Computed values

## Sc2MoZn [P4/mmm, No. 123]
DFT-HSE06 results
calculated band gap: 0.00 eV

## V2WTi2 [R-3m, No. 166]
DFT-PBEsol results
lowest optical phonon at the zone centre (negative if imaginary): 142.3 cm⁻¹
resistivity from phonons at 300 K (in the basal plane): 44.05 μΩ cm
resistivity from phonons at 300 K (along c): 62.82 μΩ cm
electron-phonon coupling constant λ: 1.010
electrons' mean free path at 300 K: 1.724 nm

## MgZnSSe [R3m], +3% biaxial strain in the (10-10) plane
DFT (LDA) results
calculated band gap: 1.19 eV

## C54 RuAl2, +1.5% uniaxial strain along [010]
DFT-r2SCAN results
calculated smallest direct gap: 1.321 eV

## TiZrSnSe6 [R3, No. 146]
DFT-HSE06 results
calculated smallest direct gap: 1.046 eV
hole mass (harmonic mean over directions): 0.492 m_e

## NbZr4Zn3 [P4/mmm, No. 123]
DFT-r2SCAN results
density of states within about 0.2 eV of the Fermi level: 0.732 states/eV per atom

## Sr2HgGe [Fm-3m, No. 225]
DFT (LDA) results
volume: 27.3 Å³/atom

## Zn3ScAlS6 [R3m, No. 160]
HSE06+D3(BJ) results
mean electron effective mass: 0.68 m_e